Computed values

[RPBE//rev-vdW-DF2] SiH3SiH2 adsorbed on Si-terminated Mo3Si(110) precovered with 14.8 F per nm², simulation cell of 1.35 nm² in the surface plane (remark: the same calculation in rev-vdW-DF2 missed its lab check on clean surfaces; the surface itself rearranges; the layer rearranges into a higher form than its reference, and a lower one may exist; the layer has a lower arrangement that the search missed; may include a further rebuilding of the surface): formation energy (against SiH4(g) and H2(g)) = 0.98 eV
[r2SCAN ΔSCF on r2SCAN+rVV10 geometries] hydroxylated m-ZrO2(001) at a bridging OH coverage of 7.5 nm⁻², N atom (in C8H26HfN4; bonded to H, 2 C and Hf) of reacted Hf(NMe2)4 (turned into C8H26HfN4 (with H2 from the slab, on O)), adsorption density 0.93 nm⁻² (remark: not checked against measurements; other products may be lower): core-level N 1s binding-energy shift (relative to N bonded to 2 C and Hf in gaseous Hf(NMe2)4) = 2.32 eV, initial-state part of the N 1s shift (relative to N bonded to 2 C and Hf in gaseous Hf(NMe2)4) = 2.86 eV, final-state (screening) part of the N 1s shift (relative to N bonded to 2 C and Hf in gaseous Hf(NMe2)4) = -0.54 eV